Calculated properties

rhombohedral Ba<sub>3</sub>W<sub>2</sub>O<sub>9</sub> (R-3c, no. 167)
functional: r2SCAN
formation enthalpy: -2.92 eV atom⁻¹

NaAg5I6 (P3m1)
functional: HSE06+D3
formation enthalpy: -0.42 eV atom⁻¹

monoclinic Cs<sub>3</sub>BiF<sub>6</sub> (P2<sub>1</sub>/c, no. 14)
functional: r2SCAN
formation enthalpy: -2.83 eV atom⁻¹

orthorhombic Ca<sub>2</sub>Co<sub>2</sub>GeC (Immm, no. 71)
functional: r2SCAN
formation enthalpy: -0.29 eV atom⁻¹

CsTaTe3 (Pna21)
functional: PBE
formation enthalpy: -0.62 eV atom⁻¹

BaMg4SiAs2 (P4/mmm)
functional: r2SCAN+rVV10
formation enthalpy: -0.77 eV atom⁻¹

trigonal LiLuTe<sub>2</sub> (P-3m1, no. 164)
functional: r2SCAN
formation enthalpy: -1.44 eV atom⁻¹

rhombohedral La<sub>3</sub>MnAs<sub>3</sub>O (R3m, no. 160)
functional: r2SCAN
formation enthalpy: -1.89 eV atom⁻¹

Zn4Te3Se (P-4m2)
functional: r2SCAN+rVV10
formation enthalpy: -0.59 eV atom⁻¹

tetragonal CsBa<sub>2</sub>Ta<sub>3</sub>O<sub>10</sub> (P4/mmm, no. 123)
functional: PBE
formation enthalpy: -2.90 eV atom⁻¹

triclinic MnWBr<sub>4</sub> (P1, no. 1)
functional: r2SCAN+U+rVV10
formation enthalpy: -0.67 eV atom⁻¹

MnFeO3 (Ibca)
functional: r2SCAN+U
formation enthalpy: -1.84 eV atom⁻¹

cubic Co<sub>2</sub>P (Fm-3m, no. 225), spin-unpolarized
functional: r2SCAN
formation enthalpy: -0.46 eV atom⁻¹
measured: Co2P (anti-PbCl2 type, Pnma): formation enthalpy = -179.9 kJ/mol (from red phosphorus)

dolomite-type BaTi(BO<sub>3</sub>)<sub>2</sub>
functional: r2SCAN+rVV10
formation enthalpy: -3.10 eV atom⁻¹

cubic TiVF<sub>6</sub> (Fm-3m, no. 225)
functional: r2SCAN
formation enthalpy: -3.51 eV atom⁻¹

orthorhombic BiVO<sub>4</sub> (Cmcm, no. 63)
functional: PBE
formation enthalpy: -1.79 eV atom⁻¹

tetragonal TlAuSe<sub>2</sub> (P4/mbm, no. 127)
functional: r2SCAN
formation enthalpy: -0.28 eV atom⁻¹

CeIrSi (P213)
functional: PBE
formation enthalpy: -0.90 eV atom⁻¹

monoclinic Na(NH<sub>3</sub>)NH<sub>2</sub> (Cm, no. 8)
functional: r2SCAN
formation enthalpy: -0.36 eV atom⁻¹

Lu3Pt5Be2Al4 (Immm)
functional: r2SCAN
formation enthalpy: -1.08 eV atom⁻¹

cubic Sr<sub>4</sub>Bi<sub>3</sub> (I-43d, no. 220)
functional: PBE
formation enthalpy: -0.90 eV atom⁻¹

RbV2O4 (I4/mmm)
functional: r2SCAN
formation enthalpy: -2.42 eV atom⁻¹

trigonal NaCaLuF<sub>6</sub> (P3, no. 143)
functional: HSE06
formation enthalpy: -3.89 eV atom⁻¹

rhombohedral Na<sub>2</sub>RuNbO<sub>6</sub> (R-3, no. 148)
functional: r2SCAN
formation enthalpy: -2.05 eV atom⁻¹